According to DFT (PBE), LaB₂C₂ (P4/mbm, #127) (ε_biax = +2% in the (001) plane) has a strain normal to the (001) plane of -0.914 %.
At the DFT (PBE) level, dysprosium oxide telluride (Dy₂O₂Te) (I4/mmm, #139) (ε_biax = -0.75% in the (001) plane) shows a strain normal to the (001) plane of 0.513 %.
At the DFT (PBEsol) level, CdHgS2 (P-4m2) (-1.5% biaxial strain in the (001) plane) shows a strain normal to the (001) plane of 2.222 %.
According to DFT (PBEsol), rutile-type tungsten(IV) oxide (ε_biax = +0.8% in the (001) plane) has a strain normal to the (001) plane of -0.481 %.